Formula & Space group & System & Functional & Remark & Result \\
\hline
ditantalum carbide & P-3m1 & migration of the B interstitial, (001) in-plane diffusion, highest-lying saddle configuration, boron neighboured by 2 Ta & r²SCAN & - & Bader charge of B -1.33 e; Bader volume of B 11.8 Å³ \\
B on W's site in amorphous W4N & - & mean over sites & r²SCAN & a learned potential made the glass & Bader charge of B -0.65 e; Bader volume of B 10.2 Å³; magnetic moment of B 0 μB; distance from B to its nearest atom 2.06 Å \\